DFT results

formula & system & theory & remark & result \\
\hline
otherwise H-terminated Si(001)-(2×1) & reaction F* + H* → HF(g) (recombinative desorption) at the two atoms of one dimer (Si-F and Si-H), 2.36 nm² surface cell & r²SCAN+rVV10 & - & zero-point correction to the reaction energy (to the separated products) -0.04 eV \\
Si$_{0.5}$Ge$_{0.5}$(100)-(2×1) with one F per dimer atom & etch step H(g) → H (on the site's own Si), with the surface's Ge-Si parted (the first reaction of H• near the Si-Ge dimer bond of (*Ge)2(*GeF)SiF), initial Si site coordination: 1 F at 1.59 Å + 3 Ge at 2.38/2.39/2.46 Å, A$_{cell}$ = 1.22 nm² & r²SCAN+rVV10 & its electronic state is in doubt; one random arrangement of the alloy & ZPVE correction to ΔE$_{rxn}$ (product relative to separated reactants) 0.20 eV \\